Computed values

rev-vdW-DF2 predicts that an Al substitutional on Sn (site 4 of 4) in Sn<sub>4</sub>S<sub>7</sub>Te (P3m1, #156) (6.25% Al substitution) has a near-Fermi-level density of states (DOS, window half-width ≈ 0.4 eV) of 0.234 states/eV per atom.